Computed values

| formula | system | functional | remark | C-Hf separation at the saddle point (bond formed in the reaction) [Å] | In-F separation at the saddle point (bond formed in the reaction) [Å] | indium-carbon distance in the transition-state geometry, for the bond that breaks [Å] | fluorine-hafnium distance in the transition-state geometry, for the bond that breaks [Å] | lower bound on the imaginary frequency of the transition state [1/cm] |
|---|---|---|---|---|---|---|---|---|
| fluorinated m-HfO2(-111), F areal density 18.3 × 10¹⁴ cm⁻² | ligand transfer F* + In(CH3)3 → CH3* + InF(CH3)2, which hands CH3 to a top Hf atom (originally bonded to 5 F and 3 O), 1.31 nm² cell | r²SCAN+rVV10 | the starting site has a lower form; the surface is metastable, as it has a lower form | 2.71 | 2.24 | 2.36 | 1.98 | 60 |